Q: What does phonons at Γ and the response to a field (r2SCAN) give for LiMoO2 in P-1 (temperature: 900, bands: hse06, carriers: electrons, doping: 19)?
A: The ε_s (AMSET input) is 18.4 and the effective polar optical phonon energy is 67 meV.

Task: estimate the phonons at Γ and the response to a field (r2SCAN+rVV10) result for SrY₂Te₄ in P2/m, No. 10.
Answer: ε_s (AMSET input) 13.5 and effective polar optical phonon energy 22 meV

Q: What does phonons at Γ and the response to a field (r2SCAN) give for CdZnSbAs in Pca2₁, No. 29?
A: The ε_s (AMSET input) is 28.9 and the effective polar optical phonon energy is 15 meV.

Q: What does phonons at Γ and the response to a field (r2SCAN+rVV10) give for BaNiC₂ in P4₁, No. 76 (temperature: 600, bands: hse06, carriers: holes, doping: 19)?
A: The ε_s (AMSET input) is 15.7 and the effective polar optical phonon energy is 25 meV.

Q: What does phonons at Γ and the response to a field (r2SCAN+rVV10) give for NaGaTe₃ in Pnma, No. 62 (temperature: 600, bands: hse06, carriers: electrons, doping: 19)?
A: The ε_s (AMSET input) is 9.2 and the effective polar optical phonon energy is 21 meV.

Q: What does phonons at Γ and the response to a field (r2SCAN) give for YScTe₂SeS in P1, No. 1 (temperature: 600, bands: hse06, carriers: holes, doping: 19)?
A: The ε_s (AMSET input) is 42.2 and the effective polar optical phonon energy is 26 meV.

Task: estimate the phonons at Γ and the response to a field (r2SCAN) result for CdZnGe₂O₆ in R3, No. 146 (temperature: 300, bands: hse06, carriers: electrons, doping: 19).
Answer: ε_s (AMSET input) 20.5 and effective polar optical phonon energy 66 meV

Task: estimate the phonons at Γ and the response to a field (r2SCAN) result for ordered SnSe₀.₂S₀.₈ in Cmc2₁, No. 36 (temperature: 600, bands: hse06, carriers: holes, doping: 19).
Answer: ε_s (AMSET input) 22.9 and effective polar optical phonon energy 28 meV

Task: estimate the phonons at Γ and the response to a field (r2SCAN) result for InSbTeSe₂ in R3m, No. 160 (temperature: 900, bands: hse06, carriers: holes, doping: 19).
Answer: ε_s (AMSET input) 54.8 and effective polar optical phonon energy 19 meV

Q: What does phonons at Γ and the response to a field (r2SCAN+rVV10) give for RaCd₂Sb₂ in Pnma, No. 62 (temperature: 600, bands: hse06, carriers: electrons, doping: 19)?
A: The ε_s (AMSET input) is 24.7 and the effective polar optical phonon energy is 13 meV.

Q: What does phonons at Γ and the response to a field (r2SCAN) give for Zn13Sb10 in C2 (temperature: 600, bands: hse06, carriers: holes, doping: 19)?
A: The ε_s (AMSET input) is 38.3 and the effective polar optical phonon energy is 13 meV.

Q: What does phonons at Γ and the response to a field (r2SCAN+rVV10) give for Sn2TeS in Pmn21 (temperature: 900, bands: hse06, carriers: holes, doping: 19)?
A: The ε_s (AMSET input) is 32.5 and the effective polar optical phonon energy is 21 meV.